## Y5Co2O12 (P1, #1)
r2SCAN+U shifted to the HSE06 gap results
refractive index at long wavelengths: 2.39
electronic permittivity: 5.70
refractive index at 589 nm: 2.87
birefringence at long wavelengths: 0.237
birefringence at 589 nm: 0.717
onset of direct absorption at 1 per μm: 1.82 eV

## Cs3AgMg2Br8 (P-3m1)
r2SCAN+rVV10 shifted to the HSE06 gap results
refractive index at long wavelengths: 1.72
electronic permittivity: 2.97
refractive index at 589 nm: 1.75
birefringence at long wavelengths: 0.030
birefringence at 589 nm: 0.031
Abbe number: 35

## NbTcS4 (Pm, #6)
r2SCAN+rVV10 shifted to the HSE06 gap results
refractive index at long wavelengths: 3.47
electronic permittivity: 12.0
refractive index at 589 nm: 4.90
birefringence at long wavelengths: 0.807
birefringence at 589 nm: 2.746
onset of direct absorption at 1 per μm: 1.91 eV

## C12H12N2O4 (Cc)
r2SCAN+rVV10 shifted to the HSE06 gap results
refractive index at long wavelengths: 1.75
electronic permittivity: 3.06
refractive index at 589 nm: 1.79
birefringence at long wavelengths: 0.285
birefringence at 589 nm: 0.329
Abbe number: 22

## LiLa3SiS7 (P6_3, #173)
r2SCAN shifted to the HSE06 gap results
refractive index at long wavelengths: 2.46
electronic permittivity: 6.05
refractive index at 589 nm: 2.60
birefringence at long wavelengths: 0.011
birefringence at 589 nm: 0.015
Abbe number: 14

## CsSc3F10 (Pmma, #51)
r2SCAN shifted to the HSE06 gap results
refractive index at long wavelengths: 1.51
electronic permittivity: 2.27
refractive index at 589 nm: 1.52
birefringence at long wavelengths: 0.023
birefringence at 589 nm: 0.024
Abbe number: 81

## CmHBr2 (P63/mmc)
r2SCAN+rVV10 shifted to the HSE06 gap results
refractive index at long wavelengths: 2.08
electronic permittivity: 4.34
refractive index at 589 nm: 2.14
birefringence at long wavelengths: 0.076
birefringence at 589 nm: 0.087
Abbe number: 28

## KPdF5 (C2/c, #15)
r2SCAN shifted to the HSE06 gap results
refractive index at long wavelengths: 1.63
electronic permittivity: 2.65
refractive index at 589 nm: 1.68
birefringence at long wavelengths: 0.041
birefringence at 589 nm: 0.080
Abbe number: 15

## K2TiSnO4 (Pmmn, #59)
r2SCAN shifted to the HSE06 gap results
refractive index at long wavelengths: 1.93
electronic permittivity: 3.73
refractive index at 589 nm: 2.00
birefringence at long wavelengths: 0.129
birefringence at 589 nm: 0.148
Abbe number: 19

## Sr3Fe2O5Cl2 (I4/mmm)
r2SCAN+U shifted to the HSE06 gap results
refractive index at long wavelengths: 1.98
electronic permittivity: 3.93
refractive index at 589 nm: 2.04
birefringence at long wavelengths: 0.045
birefringence at 589 nm: 0.063
Abbe number: 21

## Rb2KNpO5 (Immm)
r2SCAN shifted to the HSE06 gap+SOC results
refractive index at long wavelengths: 1.83
electronic permittivity: 3.34
refractive index at 589 nm: 1.89
birefringence at long wavelengths: 0.028
birefringence at 589 nm: 0.022
Abbe number: 16

## Co2Ti3Nb(PO4)6 (R3)
r2SCAN+U shifted to the HSE06 gap results
refractive index at long wavelengths: 2.01
electronic permittivity: 4.03
refractive index at 589 nm: 1.64
birefringence at long wavelengths: 0.495
birefringence at 589 nm: 0.688
onset of direct absorption at 1 per μm: 1.50 eV

## Ag2NiMnO4 (P2/m)
r2SCAN+U shifted to the HSE06 gap results
refractive index at long wavelengths: 2.70
electronic permittivity: 7.29
refractive index at 589 nm: 3.25
birefringence at long wavelengths: 0.090
birefringence at 589 nm: 0.405
onset of direct absorption at 1 per μm: 1.91 eV

## K4EuGe2Se6 (C2, #5)
r2SCAN+rVV10 shifted to the HSE06 gap results
refractive index at long wavelengths: 2.11
electronic permittivity: 4.47
refractive index at 589 nm: 2.29
birefringence at long wavelengths: 0.138
birefringence at 589 nm: 0.236
onset of direct absorption at 1 per μm: 2.27 eV

## Rb2TlNpF8 (I-4m2, #119)
r2SCAN shifted to the HSE06 gap results
refractive index at long wavelengths: 1.65
electronic permittivity: 2.71
refractive index at 589 nm: 1.72
birefringence at long wavelengths: 0.028
birefringence at 589 nm: 0.051
onset of direct absorption at 1 per μm: 2.36 eV

## Ca2Zn7F18 (P-1, #2)
r2SCAN shifted to the HSE06 gap results
refractive index at long wavelengths: 1.49
electronic permittivity: 2.23
refractive index at 589 nm: 1.50
birefringence at long wavelengths: 0.010
birefringence at 589 nm: 0.010
Abbe number: 90

## C4H6N2O6 (P-1)
r2SCAN+rVV10 shifted to the HSE06 gap results
refractive index at long wavelengths: 1.65
electronic permittivity: 2.74
refractive index at 589 nm: 1.68
birefringence at long wavelengths: 0.286
birefringence at 589 nm: 0.307
Abbe number: 40

## RbKCdCl4 (I4mm, #107)
r2SCAN+rVV10 shifted to the HSE06 gap results
refractive index at long wavelengths: 1.66
electronic permittivity: 2.74
refractive index at 589 nm: 1.68
birefringence at long wavelengths: 0.003
birefringence at 589 nm: 0.003
Abbe number: 39

## K3Li2PbF9 (P-3m1, #164)
r2SCAN shifted to the HSE06 gap results
refractive index at long wavelengths: 1.48
electronic permittivity: 2.19
refractive index at 589 nm: 1.49
birefringence at long wavelengths: 0.021
birefringence at 589 nm: 0.025
Abbe number: 49

## Tl2Sr3I8 (C2/m, #12)
r2SCAN shifted to the HSE06 gap+SOC results
refractive index at long wavelengths: 1.95
electronic permittivity: 3.80
refractive index at 589 nm: 2.03
birefringence at long wavelengths: 0.047
birefringence at 589 nm: 0.060
Abbe number: 16

## KNaAs2O6 (C2/c, #15)
r2SCAN shifted to the HSE06 gap results
refractive index at long wavelengths: 1.65
electronic permittivity: 2.73
refractive index at 589 nm: 1.67
birefringence at long wavelengths: 0.059
birefringence at 589 nm: 0.061
Abbe number: 46

## C16H18OS (P-1, #2)
r2SCAN+rVV10 shifted to the HSE06 gap results
refractive index at long wavelengths: 1.75
electronic permittivity: 3.06
refractive index at 589 nm: 1.78
birefringence at long wavelengths: 0.168
birefringence at 589 nm: 0.185
Abbe number: 30

## Cs2MnGaS4 (Fddd, #70)
r2SCAN+rVV10 shifted to the HSE06 gap results
refractive index at long wavelengths: 2.15
electronic permittivity: 4.64
refractive index at 589 nm: 2.10
birefringence at long wavelengths: 0.240
birefringence at 589 nm: 0.781
onset of direct absorption at 1 per μm: 1.13 eV

## TlRuCl6 (R-3m, #166)
r2SCAN+rVV10 shifted to the HSE06 gap results
refractive index at long wavelengths: 2.64
electronic permittivity: 6.96
refractive index at 589 nm: 3.10
birefringence at long wavelengths: 0.230
birefringence at 589 nm: 0.223
onset of direct absorption at 1 per μm: 1.66 eV

## Cs2TaW3O12 (C2, #5)
r2SCAN+U shifted to the HSE06 gap results
refractive index at long wavelengths: 2.28
electronic permittivity: 5.19
refractive index at 589 nm: 2.47
birefringence at long wavelengths: 0.145
birefringence at 589 nm: 0.561
onset of direct absorption at 1 per μm: 1.52 eV

## Y3BO6 (Cmc2_1, #36)
r2SCAN shifted to the HSE06 gap results
refractive index at long wavelengths: 1.88
electronic permittivity: 3.54
refractive index at 589 nm: 1.91
birefringence at long wavelengths: 0.028
birefringence at 589 nm: 0.030
Abbe number: 53

## Rb3SiH7 (P4/mbm, #127)
r2SCAN shifted to the HSE06 gap results
refractive index at long wavelengths: 1.72
electronic permittivity: 2.94
refractive index at 589 nm: 1.76
birefringence at long wavelengths: 0.018
birefringence at 589 nm: 0.020
Abbe number: 25

## ZrTiI6 (C2/m)
r2SCAN+U+rVV10 shifted to the HSE06 gap results
refractive index at long wavelengths: 2.47
electronic permittivity: 6.09
refractive index at 589 nm: 2.11
birefringence at long wavelengths: 0.492
birefringence at 589 nm: 1.272
onset of direct absorption at 1 per μm: 1.50 eV

## GdSeF (P4/nmm)
r2SCAN shifted to the HSE06 gap results
refractive index at long wavelengths: 2.52
electronic permittivity: 6.33
refractive index at 589 nm: 2.75
birefringence at long wavelengths: 0.220
birefringence at 589 nm: 0.354
onset of direct absorption at 1 per μm: 2.24 eV

## ZrW2O8 (P-3m1, #164)
r2SCAN+rVV10 shifted to the HSE06 gap results
refractive index at long wavelengths: 1.98
electronic permittivity: 3.90
refractive index at 589 nm: 2.02
birefringence at long wavelengths: 0.030
birefringence at 589 nm: 0.032
Abbe number: 31

## Li2TlAg3Br6 (C2/m)
r2SCAN+rVV10 shifted to the HSE06 gap results
refractive index at long wavelengths: 2.07
electronic permittivity: 4.28
refractive index at 589 nm: 2.14
birefringence at long wavelengths: 0.066
birefringence at 589 nm: 0.081
Abbe number: 19

## Fr2VI5 (Fmm2, #42)
r2SCAN+U+rVV10 shifted to the HSE06 gap results
refractive index at long wavelengths: 1.94
electronic permittivity: 3.78
refractive index at 589 nm: 2.11
birefringence at long wavelengths: 0.072
birefringence at 589 nm: 0.107
onset of direct absorption at 1 per μm: 2.29 eV